Computed values

The (11-20) surface of InGaBAs3 (P3m1) (7.9 Å film) was studied in LDA, where its ionization potential (IP) equals 4.99 eV. the (010) orthorhombic dicadmium stannate surface (slab thickness = 14.9 Å) was studied in LDA, where its ionization potential (IP) equals 6.28 eV. The (100) surface of LiBGeO4 (I-4) (11.3 Å film) was studied in HSE06, where its ionization potential (IP) equals 8.45 eV. A (110) slab of HgTe (mercury(II) telluride) (t ≈ 14 Å, outermost Te atoms replaced with Se) was studied in HSE06@PBE, where its ionization potential (IP) equals 5.51 eV.